{"formula": "reduced-density amorphous InGaZnO4 (ρ = 4.75 g cm⁻³)", "case": "Zn atom (bonded to 4 O; 3.72 Å from the defect) at an O vacancy (charge 0; the missing O was bonded to 1 In, 1 Ga and 1 Zn; nearest metals In at 1.7 Å, Ga at 1.7 Å, Zn at 2.4 Å, Ga at 3.0 Å and Zn at 3.7 Å)", "xc": "HSE06 on r2SCAN geometries", "remark": "such values missed their lab check; a learned potential made the glass", "quadrupole coupling C_Q of ⁶⁷Zn [MHz]": 29.7}
{"formula": "free pair of neutral manganese and technetium atoms", "case": "lowest state identified, spin-unrestricted SCF", "xc": "scalar-relativistic r2SCAN", "net number of unpaired spins (0.25 Å apart)": 0.00, "net number of unpaired spins (0.3 Å apart)": 0.00, "net number of unpaired spins (0.35 Å apart)": 0.00, "net number of unpaired spins (0.4 Å apart)": 0.00, "net number of unpaired spins (0.45 Å apart)": 0.00, "net number of unpaired spins (0.5 Å apart)": 2}